Computed values

an As dangling bond backed by one As atom, one Ga atom and one In atom near the Al$_{2}$O$_{3}$ interface with the As-terminated (001) face of In$_{0.5}$Ga$_{0.5}$As (1.4 Å into the In0.5Ga0.5As from interface 2, the lower As-terminated (001) face of In0.5Ga0.5As against Al2O3, total charge 0, reaction: among the atoms of As• + HF, a step that breaks As-H and forms As-H) was studied in r²SCAN (remark: one path at one site in one model; the products have a lower arrangement; not checked against measurements), where its energy of the final state relative to the neutral dangling bond alone and HF in the gas equals -1.59 eV.
A Si dangling bond (backed by three Si, a centre of the Pb family) near the interface of Si$_{4}$O$_{5}$N$_{2}$ on (001)-oriented Si (0.9 Å into the Si from interface 1, total charge 0, reaction: Si• + HF → Si-F + H) was studied in LC-ωPBE (remark: one path at one site in one model; the released atom ends up bonded, not free; an end point may not be fully relaxed; not checked against measurements), where its energy of the final state relative to the neutral dangling bond alone and HF in the gas equals 0.19 eV and its reaction energy from separated reactants to separated products equals 0.66 eV.
Within HSE, the •Ga≡N3 defect near the interface of SiO$_{2}$ on polar-face Al$_{0.25}$Ga$_{0.75}$N (0.6 Å into the Al0.25Ga0.75N from interface 1, the metal face, (0001), of Al0.25Ga0.75N against SiO2, total charge 0, reaction: among the atoms of Ga• + HF, a step that breaks O-H and forms O-H) (remark: one path at one site in one model; not checked against measurements) is found to have an energy of the final state relative to the neutral dangling bond alone and HF in the gas of -0.37 eV and a reaction energy from separated reactants to separated products of 0.65 eV.